Simulation summary

A vacancy of O next to a vacancy of Sn in rutile SnO2 (P42/mnm) (charge -1, spin 1/2, about C1 symmetry, nucleus: Sn with 6 O at 2.06 to 2.09 Å, 3.58 Å from the atom with the most spin) was studied in DD-PBE0 on HSE06 geometries (remark: the isotropic part lacks core polarization), where its isotropic ¹¹⁹Sn hyperfine coupling constant A_iso equals 22.5 MHz and its axial component b of the tin-119 hyperfine tensor (A∥ = A_iso + 2b) equals -0.83 MHz.